rev-vdW-DF2 run on W in place of one Nb atom 4.1 Å below the Si-terminated NbSi2(10-12) surface finished: W height above the topmost atoms of the clean surface = -4.15 Å, W displacement from the ideal lattice site = 0.02 Å, nearest-neighbor W–Si distance = 2.60 Å, partial charge on W from Bader analysis = 0.16 e, maximum host-atom displacement Δr_max = 0.04 Å
HSE06 run on wurtzite GaN in which Mg replaces 8.33% of the cations and O replaces 8.33% of the anions, no applied stress, one SQS realization with cell contents Ga44Mg4N44O4 (remark: not checked against measurements) finished: squared thickness-mode coupling factor k_t² = 2.1 %
r2SCAN with half a core hole run on amorphous In-Ga-Zn-O (In:Ga:Zn = 1:1:4), O atom (of those within 4 Å) whose 1s level changes most at an O vacancy (charge 0) (remark: such values missed their lab check; a learned potential made the glass; some sites may ionize in a larger cell; some sites include a lasting rearrangement of the glass) finished: O K-edge XAS leading-edge position at a cross section of 0.25 Mb, averaged across 16 absorbing sites, with 1 eV broadening and energies calibrated to the measured ZnO peak = 531.67 eV, oxygen K-edge X-ray absorption threshold, lowest of 16 sites, taken where the cross section reaches 0.25 Mb with 1 eV broadening and calibration against the measured peak of ZnO = 530.98 eV, maximum O K-edge absorption onset over 16 sites (cross-section threshold 0.25 Mb, 1 eV broadening, calibrated to the measured ZnO peak) = 532.42 eV, O K-edge onset std. dev. (1σ, 16 sites) = 0.44 eV, O K-edge absorption onset averaged over the 4 sites bonded to 1 Ga and 3 Zn (0.25 Mb threshold, 1 eV broadening, calibrated to the measured ZnO peak) = 532.18 eV, 4-site average of the K-shell photoabsorption threshold Eth of O in 4-fold Zn coordination (0.25 Mb crossing, 1 eV smearing, calibrated to the experimental ZnO peak position) = 531.62 eV
transition-state theory on optB88-vdW//r2SCAN+rVV10 run on clean W(110) surface, reaction Hf(NMe2)4 → C8H23HfN4* + H* (by C-H scission; Hf(NMe2)4 = tetrakis(dimethylamido)hafnium) at a full inhibitor layer of CF3COOH (bound by CF3COOH → C2OF3* + O* + ½ H2; 3.4 per nm²), less one molecule per cell,, surface cell area 1.48 nm², p = 10 Pa (remark: not checked against measurements; with estimated vibrations) finished: log10 of the reaction probability per impingement at T = 250 °C = 0.0
r2SCAN with HSE06 band edges run on zinc blende CdS, interstitial P atom (remark: a lower state may be missing; a charge may not be stable) finished: (2+/+) CTL above the VBM = 0.86 eV, (2+/+) CTL below the CBM = 1.24 eV
ωB97M-V/C-PCM//B3LYP-D4 run on HCl + Nb(O)(OH)2(ONb(O)(OH)2) → Nb(O)Cl(OH)2 + Nb(O)(OH)3 (in water), purely implicit solvation in pure water, undissociated molecules at 1 M (remark: checked against only a few measurements) finished: free energy of reaction ΔGr (T = 25 °C) = -14.5 kJ mol⁻¹
scalar-relativistic ωB97M-V run on neutral Ne atom interacting with a neutral Tc atom in vacuum, energies in the center-of-mass system, collision at zero impact parameter, lowest state found (remark: not checked against measurements) finished: r_min(E = 1 eV) = 2.086 Å, r_min(E = 3 eV) = 1.779 Å, r_min(E = 10 eV) = 1.461 Å, r_min(E = 30 eV) = 1.201 Å, r_min(E = 100 eV) = 0.909 Å, r_min(E = 300 eV) = 0.680 Å
RPBE//rev-vdW-DF2 run on reaction HCl* → Cl* + H* on Si-terminated CoSi2(111) precovered with 8.1 Cl per nm², lateral cell area: 1.12 nm² (remark: the surface itself rearranges; the barrier may be too high, as the path starts above the reactants' lowest state) finished: activation energy (Ea) relative to the adsorbed reactant state = 2.57 eV, reverse reaction barrier with respect to separately adsorbed products = 1.26 eV
r²SCAN run on cubic NTi (Fm-3m, no. 225), free-standing 1.91 nm thick (100) film, 9-monolayer film, J ∥ [001], 300 K (remark: not checked against measurements) finished: ballistic conductance per width G/W at -0.2 eV relative to the Fermi level = 25.0 G₀/nm, ballistic conductance per width G/W at -0.1 eV relative to the Fermi level = 26.6 G₀/nm, ballistic conductance per width G/W at +0.1 eV relative to the Fermi level = 27.5 G₀/nm, ballistic conductance per width G/W at +0.2 eV relative to the Fermi level = 28.6 G₀/nm
LAK on r2SCAN geometries run on InGaZnO4 (R3m) with [Nb_Ga] = 7.7×10²⁰ cm⁻³ (6.25% of all Ga sites), Ga/Zn layer-ordered crystal, periodic neutral dopants on Cs sites, pristine r2SCAN cell, no SOC (remark: not checked against measurements; another form is close in energy, and other methods may prefer it) finished: mean energy of the second-lowest majority-spin Nb d level in the conduction band (above the valence band edge) = 4.13 eV, bottom of the second-lowest majority-spin Nb d level in the conduction band (above the valence band edge) = 3.79 eV, top of the second-lowest majority-spin Nb d level in the conduction band (above the valence band edge) = 4.49 eV, filling of the second-lowest majority-spin Nb d level in the conduction band = 0.0 %, share on Nb of the second-lowest majority-spin Nb d level in the conduction band = 59 %
HSE06+rVV10 on r2SCAN+rVV10 geometries run on Sn single atom + V_Se(top) + V_Se(bottom), nearest pair, in free-standing 1T-PtSe2 monolayer (remark: the same calculation in r2SCAN+rVV10 missed its lab check; may not be converged) finished: −ΔE_ads at the most stable site, relative to the free atom = 4.47 eV, energy at the penetration transition state, referenced to the free atom = -3.22 eV, energy change from an adatom on the pristine sheet to the most stable site = -2.87 eV, ETS for penetration vs. adatom on the pristine sheet = -1.62 eV
PBE0-D3(BJ) run on the gas-phase reaction SiMe3(SH) → SiMe3 + SH finished: d(Si-S) to the leaving ligand in the reactant = 2.159 Å, total WMBO to the leaving ligand = 0.93, relaxed force constant of the cleaved bond, before cleavage = 221 N/m, Bader charge of the leaving ligand in the reactant = -0.72 e, vertical electronic dissociation energy (unrelaxed fragments) = 396 kJ mol⁻¹
r2SCAN+rVV10 run on orthorhombic Pca2_1 Hf0.5Zr0.5O2 with Y and Sc on 3.12% and 3.12% of the cation sites and compensating V_O on 1.56% of the O sites, stress-free, one Hf15Zr15YScO63 SQS, homogeneous ferroelectric reversal along the tetragonal-mediated path finished: VTS per cation = 33.64 Å3, theoretical bandgap (at the transition state) = 4.22 eV
ωB97M-V//r2SCAN+rVV10 run on HfF4 in the amorphous phase, reaction Hf(NH3)* + 4 F* → Hf vacancy + HfF4(NH3)(g) at a top Hf atom (originally bonded to 6 F), A = 1.39 nm² per surface cell (remark: not checked against measurements; one site of one small amorphous model) finished: ΔE_des of the etch product = 3.66 eV
rev-vdW-DF2 run on B2 on Si-terminated NiSi2(111) finished: Bader charge on the adsorbate (net) = -1.31 e, ΔΦ_ads at an area of 1.15 nm² per adsorbate = 0.22 eV, highest harmonic vibrational frequency of the adsorbate = 1185 cm-1
HSE06 run on Y3Ni6Al2 (Im-3m), r2SCAN structure finished: Fermi velocity averaged over the Fermi surface = 3.37 ×10⁵ m/s
PW6B95-D3(BJ)//ωB97X-D3(BJ) run on product complex of the gas-phase ligand exchange Al(CH3CH(CH3)O)(CH3)2 + Zn(C2H5)2 → Al(CH3CH(CH3)O)(C2H5)(CH3) + Zn(C2H5)(CH3), multiplicity: singlet (remark: not checked against measurements) finished: enthalpy at 298 K with respect to the infinitely separated reactants = -91.1 kJ mol⁻¹
r2SCAN-D4//ωB97X-D3(BJ) run on gas-phase dissociative electron attachment e⁻ + Si(OH)(OtBu) → Si(OtBu)⁻ + OH (remark: not checked against measurements) finished: thermodynamic threshold (T = 0 K) = 4.56 eV
harmonic transition-state theory on rev-vdW-DF2 run on elementary step *MoCl → *Mo + *Cl on Mo(321) (remark: this method missed its lab check on barriers) finished: log10 of the forward rate constant in s⁻¹ at 200 °C = 10.2, log10 of the forward rate constant in s⁻¹ at 300 °C = 10.7, log10 of the forward rate constant in s⁻¹ at 400 °C = 11.0, log10(k_rev/s⁻¹) at 300 °C, per site at unit coverages = 9.8
r2SCAN+rVV10 run on Ni(111) + 9.6 Cl/nm² (adsorbed on the bare surface), removal of one surface atom as Ni(g), A = 0.62 nm² per surface cell (remark: not checked against measurements; an upper bound) finished: E_rem, lowest value among the sites found, any ligands sourced from the surface = 5.12 eV
r2SCAN ΔSCF on r2SCAN+rVV10 geometries run on clean Ir(111) surface, Sn atom (bonded to 4 N, and to 2 Ir of the surface) of intact adsorbed Sn(NMe2)4, areal coverage of 0.98 per square nanometer (remark: not checked against measurements; partly dissociated, with a bond stretched by over 18%; at best metastable, as a reacted form is lower) finished: core-level Sn 3d5/2 binding-energy shift (relative to Sn bonded to 4 N in gaseous Sn(NMe2)4, after adding the adsorbate-free surface's work function) = -0.85 eV, initial-state part of the Sn 3d5/2 shift (relative to Sn bonded to 4 N in gaseous Sn(NMe2)4, after adding the adsorbate-free surface's work function) = 1.48 eV, final-state (screening) part of the Sn 3d5/2 shift (relative to Sn bonded to 4 N in gaseous Sn(NMe2)4, after adding the adsorbate-free surface's work function) = -2.33 eV
PBEsol run on rutile TiO2 with 1 Ga for Ti and 1 Sb for Ti in 8 formula units, lowest arrangement found, stress-free, space group Imm2, the ideal rutile cell's axes a ≤ b, single domain at 0 K and fixed strain (remark: the same calculation in r2SCAN+rVV10 missed its lab check; the cell is polar, so this may be a frozen ferroelectric's response; undoped rutile TiO2 comes out much too soft) finished: differential permittivity along b averaged over fields from −1 to +1 MV/cm = 147, change in polarization along b on applying 1 MV/cm = 12.95 μC/cm2, energy storage density at 1 MV/cm along b = 5.39 J/cm³
CCSD(T)//ωB97X-D3(BJ) run on dissociative ionization of gaseous RuO2(OH) by electron impact to give RuO2 + OH⁺ + 2 e⁻ (remark: not checked against measurements; some of this molecule's thresholds have a large triples correction) finished: thermodynamic threshold (T = 0 K) = 16.22 eV
LAK on r2SCAN geometries run on amorphous In-Ga-Zn-O (In:Ga:Zn = 5:1:3), In atom (bonded to 5 O at 2.06 to 2.22 Å), no defects, quench #4 (remark: such values missed their lab check, which had only other elements; a learned potential made the glass; the sign means little, as η is near 1) finished: ¹¹⁵In quadrupolar coupling constant C_Q = 265 MHz
HSE06//r2SCAN+rVV10 run on hydroxylated anatase TiO2(001) (4.7 terminal OH nm⁻²) after exchange of 4.7 OH nm⁻² for F, A = 1.28 nm² per surface cell finished: valence band maximum of the slab relative to vacuum = -9.76 eV, vacuum-aligned CBM energy of the slab = -5.78 eV
ωB97M-V//ωB97X-D3(BJ) run on gas-phase electron-impact dissociative ionization RuO2H + e⁻ → H⁺ + RuO2 + 2e⁻ (remark: not checked against measurements; unsure, as CCSD(T) disagrees) finished: thermodynamic threshold (T = 0 K) = 15.89 eV
r²SCAN run on orthorhombic N2OSi2 (Cmc21, no. 36), substitutional F on the O site neighboring substitutional P on the Si site, q = -2 finished: mean QTAIM charge q(N) of 2 atoms 1.7 Å from the centre of the defect = -2.20 e, N Bader charge (one atom, 2.2 Å from the defect center) = -2.21 e, mean QTAIM charge q(Si) of 2 atoms 2.7 Å from the centre of the defect = 3.09 e, Si Bader charge (one atom, 3.0 Å from the defect center) = 3.12 e, mean QTAIM charge q(Si) of 2 atoms 3.1 Å from the centre of the defect = 3.12 e, Si Bader charge (one atom, 3.2 Å from the defect center) = 3.11 e
r2SCAN ΔSCF on r2SCAN+rVV10 geometries run on amorphous InGaZnO4 with 6.9 OH per nm², surface O atom (bonded to Ga, and to W of the adsorbate; 0.6 Å below the adsorbate-free surface's top heavy atom) beside the adsorbed product of the step O-WF5* + H2O → O-WF4(OH)* + HF (earlier: WF6 binds at O-H and loses F as HF), coverage 0.86 per nm² (remark: its lab check passed, but had no case like this; one small patch, and a learned potential made the glass; the surface is metastable, as it has a lower form; the product may have lower forms) finished: EB(O 1s) (adsorbate-free surface E_vac = 0, calibrated to one experimental line) = 536.51 eV, O 1s BE shift from the substrate signal = 1.96 eV, O 1s core-level shift excluding final-state screening, relative to the same line of the substrate = 1.62 eV, core-hole screening contribution to the O 1s BE shift relative to the substrate signal = 0.34 eV
RPBE on rescaled r2SCAN geometries run on tetragonal Al3Ru2 (I4/mmm, no. 139), interstitial N atom, lowest-energy site, N coordinated by 2 Al and 4 Ru, N from NH3 with H2 as by-product (remark: not checked against measurements) finished: solution energy without ZPE correction = 1.72 eV, solution energy including r2SCAN zero-point energy = 1.32 eV
ωB97M-V//PBE0-D3(BJ) run on gas-phase reaction In(CF3)Cl2 → In(CF3)Cl + Cl (remark: not checked against measurements) finished: BDE_298 = 370.3 kJ mol⁻¹, free energy change ΔG for the reaction at 298 K, 1 bar = 332 kJ mol⁻¹, free energy change ΔG for the reaction at 500 K, 1 bar = 305 kJ mol⁻¹, free energy change ΔG for the reaction at 700 K, 1 bar = 277 kJ mol⁻¹
PBE0-D3(BJ) run on gaseous InCl2(OAc) finished: In-Cl bond distance, center to ligand = 2.300 Å, In-O bond distance, center to ligand = 2.170 Å, partial charge on the central In from IAO population analysis = 1.16 e, net Bader charge on the In center = 1.76 e
transition-state theory on optB88-vdW//r2SCAN+rVV10 run on amorphous Al2O3 with 7.2 OH per nm², reaction O-H* + MoO2Cl2 → O-MoO2Cl* + HCl at a full inhibitor layer of butyl(dimethylamino)dimethylsilane (bound by SiMe2(nBu)(NMe2) + H* → SiC6H15* + C2H7N; 2.7 per nm²), less one molecule per cell,, 1.11 nm² cell, gas at 10 Pa (remark: not checked against measurements; one patch of a glass that a learned potential made; the reference layer relaxed to a lower form; the slab has a lower form; with estimated vibrations) finished: kB T² d ln k/dT for the reaction from the adsorbed state at 400 °C = 0.85 eV, log10[k(400 °C)/s⁻¹] for the adsorbed precursor state reacting = 6.8, log10(k_−1/s⁻¹) for the reverse step at 400 °C = 9.0, log10 of the reaction probability per impingement at T = 400 °C = -4.2